amorphous indium gallium oxide with an atomic In:Ga ratio of 3:1, O atom (bonded to 4 In at 2.07 to 2.25 Å), defect-free, quenched sample 6 | HSE06 on r2SCAN geometries (remark: such values missed their lab check; a learned potential made the glass) | ¹⁷O quadrupole coupling C_Q (eQV_zz/h) 2.95 MHz
ordered Hf$_{0.5}$Zr$_{0.5}$O$_2$ (space group No. 7), substitutional W on the Hf site, polar orthorhombic phase, Hf and Zr in alternate (001) planes, charge 0, spin 1, about C1 symmetry, nucleus: Zr with 7 O at 2.04 to 2.26 Å, 3.44 Å from the atom with the most spin | PBEsol on HSE06 geometries (remark: hardly checked against measurements for such a metal; the isotropic part is numerically unsure by about 3 MHz; the isotropic part lacks core polarization) | isotropic component of the ⁹¹Zr hyperfine tensor -7.88 MHz